PBEsol gives the (100) LuMn2Ge2 surface [I4/mmm] (5.8 Å thick film) an electronic density of states near the Fermi level (within about 0.2 eV) of 0.770 states/eV per atom, a spin polarisation in the vicinity of the Fermi level of -14.99 % and a largest local magnetic moment (spin contribution) of 2.727 Bohr magnetons.

PBEsol predicts that the (10-10) W3Mo3Al2 surface [R32] (10.1 Å thick film) has an electronic density of states near the Fermi level (within about 0.2 eV) of 0.790 states/eV per atom.